Simulation summary

r²SCAN with semicore states predicts that a Ga atom (bonded to 4 O at 1.81 to 1.90 Å) in low-density amorphous InGaZnO4 (5.53 g/cm³) (quenched sample no. 4, free of defects) (remark: such values missed their lab check; a learned potential made the glass) has a quadrupole coupling C_Q of ⁷¹Ga of 17.0 MHz.